{"formula": "SrZrP2O8", "sg": "P-1", "case": "zirconium antisite on the strontium site", "xc": "HSE06", "remark": "further charges may be stable", "transition level below conduction band (+1/0) [eV]": 0.77}
{"formula": "Ba2P", "sg": "Pnnm", "xc": "r²SCAN+rVV10", "plasma frequency [eV]": 0.43, "rms Fermi velocity [×10⁵ m/s]": 2.30, "resistivity times mean free path [×10⁻¹⁶ Ω m²]": 688, "lowest plasma frequency [eV]": 0.20, "highest plasma frequency [eV]": 0.68, "resistivity times mean free path along best axis [×10⁻¹⁶ Ω m²]": 301}
{"formula": "NiPd4Cu4", "sg": "I4/mmm", "xc": "r²SCAN + spin-orbit coupling", "orbital moments (spins along c, Pd) [μB]": 0.002, "orbital moments (spins along a, Pd) [μB]": -0.001}
{"formula": "Sr2Ni15Cu2 intermetallic", "sg": "R-3m", "xc": "r²SCAN + spin-orbit coupling", "magnetic anisotropy constant [MJ/m³]": 0.38, "magnetic anisotropy energy [meV per magnetic atom]": 0.039, "magnetic anisotropy field [T]": 2.4, "magnetic hardness parameter": 1.70, "bound on the energy product [kJ/m³]": 33}
{"formula": "calcium silver fluoride (CaAg3F6)", "sg": "Cmmm", "xc": "r²SCAN shifted to the HSE06 gap", "direct absorption at 589 nm [per μm]": 29}
{"formula": "ordered Cd0.5Zn0.5O", "sg": "Pna21", "case": "native zinc interstitial, at the chemical potential limit most favorable to the defect", "xc": "r²SCAN with HSE06 band edges", "remark": "further charges may be stable", "formation energy with Fermi level at valence band top (charge +1) [eV]": -0.19}
{"formula": "Zr4IrCu3 intermetallic", "sg": "R-3m", "xc": "r2SCAN", "field gradient Vzz (Ir) [×10²¹ V/m²]": 2.29, "field gradient's asymmetry (Ir)": 0.00, "quadrupole coupling size (Ir) [MHz]": 45.2, "highest NQR line (Ir) [MHz]": 22.6}
{"formula": "Ag(111)–KBr(001) interface", "xc": "r²SCAN+rVV10", "spacing [Å]": 3.12}
{"formula": "CsMnGa2(PO4)3·2H2O", "sg": "C2/c", "xc": "r²SCAN + spin-orbit coupling", "magnetic anisotropy constant [MJ/m³]": 0.0087, "magnetic anisotropy energy [meV per magnetic atom]": 0.016}
{"formula": "silver zinc phosphate (AgZnPO4)", "sg": "P21/c", "case": "oxygen vacancy, 4e Wyckoff site, (x, y, z) = (0.35, 0.67, 0.12)", "xc": "r²SCAN with HSE06 band edges", "remark": "further charges may be stable", "transition level above valence band (+2/0) [eV]": 1.39, "transition level below conduction band (+2/0) [eV]": 2.20}
{"formula": "barium cerium protactinium oxide (Ba2CePaO6)", "sg": "Fm-3m", "xc": "r²SCAN shifted to the HSE06 gap", "efficiency of an ideal solar cell 0.5 μm thick by direct absorption [%]": 6.3}
{"formula": "Si0.90625Sn0.09375/Si0.59375Ge0.375Sn0.03125 heterostructure, (001) orientation, at the in-plane lattice constant of Ge", "xc": "HSE06 + spin-orbit coupling", "remark": "the electron barrier from the first layer into the second missed its lab check", "hole barrier from the first layer into the second [eV]": -0.149, "theoretical first layer's gap [eV]": 0.662}
{"formula": "gold gallium sulfide (AuGaS2)", "sg": "Cc", "xc": "r2SCAN", "rms displacement at 298 K (Au, a) [Å]": 0.114, "rms displacement at 298 K (Au, b) [Å]": 0.123, "rms displacement at 298 K (Au, c) [Å]": 0.137, "rms displacement at 298 K (Ga, a) [Å]": 0.098, "rms displacement at 298 K (Ga, b) [Å]": 0.110, "rms displacement at 298 K (Ga, c) [Å]": 0.109}
{"formula": "sodium vanadium bromide (Na3VBr6)", "sg": "C2", "xc": "r²SCAN + spin-orbit coupling", "orbital moments (spins along [1 0 0.06], V) [μB]": -0.032}
{"formula": "Fe4ZnAl", "sg": "Cmcm", "xc": "r²SCAN + spin-orbit coupling", "orbital moments (spins along b, Zn) [μB]": -0.002, "orbital moments (spins along b, Al) [μB]": -0.002, "orbital moments (spins along c, Zn) [μB]": -0.002, "orbital moments (spins along c, Al) [μB]": -0.003}
{"formula": "barium platinum indium oxide (Ba2PtInO6)", "sg": "Fm-3m", "xc": "HSE06", "theoretical band gap [eV]": 0.50}
{"formula": "TiNiIr2 intermetallic", "sg": "P4/mmm", "case": "Ir-193 Mossbauer data", "xc": "r2SCAN", "quadrupole splitting (Ir) [mm/s]": 2.13, "field gradient Vzz (Ir) [×10²¹ V/m²]": 13.7, "field gradient's asymmetry (Ir)": 0.19}
{"formula": "lanthanum gold antimonide (LaAuSb2)", "sg": "P4/nmm", "case": "mobile electrons", "xc": "HSE06 + spin-orbit coupling", "Seebeck coefficient at 600 K (doping 1e+18 per cm³) [μV/K]": -21, "Seebeck coefficient at 600 K (doping 1e+19 per cm³) [μV/K]": -21, "Seebeck coefficient at 600 K (doping 1e+20 per cm³) [μV/K]": -19, "Seebeck coefficient at 600 K (doping 1e+21 per cm³) [μV/K]": -7}
{"formula": "Hf5Ga3 intermetallic", "sg": "P63/mcm", "xc": "r2SCAN", "states at Fermi level with spin-orbit coupling [per eV per atom]": 0.68}
{"formula": "Cu2PO4F", "sg": "C2/c", "case": "temperature: 300 K", "xc": "r2SCAN", "heat capacity weighted anharmonic linewidth percent of frequency": 5.1}
{"formula": "MgIn15Sn4 intermetallic", "sg": "P4/mmm", "xc": "r2SCAN", "energy above hull [meV/atom]": 69}
{"formula": "Ga2BaGe2O8", "sg": "P21/c", "case": "cobalt substitutional on gallium, crystallographic site 4e at (0.43, 0.08, 0.73), synthesis conditions most favoring the defect", "xc": "r²SCAN with HSE06 band edges", "remark": "further charges may be stable", "formation energy with Fermi level at valence band top (charge +2) [eV]": -0.86, "formation energy with Fermi level at valence band top (charge +1) [eV]": -1.00, "formation energy with Fermi level at valence band top (charge 0) [eV]": 0.82}
{"formula": "ScRh3(111) (Pm-3m)/SrMg2Bi2(0001) (P-3m1) stack", "xc": "r²SCAN+rVV10 with HSE06 band edges", "remark": "this method failed a lab check: a barrier's change between two metals on one substrate", "hole barrier [eV]": 0.24}
{"formula": "Nb6Cr5Al", "sg": "Immm", "xc": "r2SCAN", "bulk over shear modulus": 3.08}
{"formula": "LaMg3(100) (Fm-3m) with a NbP(001) (I41md) overlayer", "xc": "r²SCAN+rVV10", "remark": "the work of separation and contact potential missed their lab checks", "work of separation [J/m²]": 1.69, "contact potential [eV]": 1.22}
{"formula": "cobalt iron fluoride (CoFeF5)", "sg": "Immm", "xc": "r²SCAN+U", "Neel temperature [K]": 132, "magnon bandwidth [meV]": 40, "fastest magnon speed [km/s]": 13, "slowest magnon speed [km/s]": 2.1}
{"formula": "Pr2O3(0001) (P-3m1) on a Bi2Te3(0001) (R-3m) substrate", "xc": "r²SCAN+rVV10 with HSE06 band edges", "remark": "4f levels left out", "valence offset (film less substrate) [eV]": -1.59, "conduction offset (film less substrate) [eV]": 3.52}
{"formula": "Cd4Te3Se", "sg": "Pmm2", "xc": "r²SCAN+rVV10 and r²SCAN", "hole polaron mass [m_e]": 0.44}
{"formula": "Bi3O4Cl", "sg": "C2/c", "case": "mobile electrons", "xc": "HSE06 + spin-orbit coupling", "Seebeck coefficient at 300 K (doping 1e+21 per cm³) [μV/K]": -29}
{"formula": "Ca2Au intermetallic", "sg": "C2/m", "case": "Au-197 Mossbauer data", "xc": "r2SCAN", "quadrupole splitting (Au) [mm/s]": 1.11, "field gradient Vzz (Au) [×10²¹ V/m²]": 9.96, "field gradient's asymmetry (Au)": 0.57}
{"formula": "m-zirconium oxide", "case": "tungsten at an interstitial site, at the chemical potential limit most favorable to the defect", "xc": "r²SCAN with HSE06 band edges", "remark": "further charges may be stable", "formation energy with Fermi level at valence band top (charge 0) [eV]": 6.72}
{"formula": "calcium diselenite (CaSe2O5)", "sg": "Pbcn", "case": "temperature: 300 K", "xc": "r2SCAN", "frequency below which heat is carried (50%) [cm-1]": 45}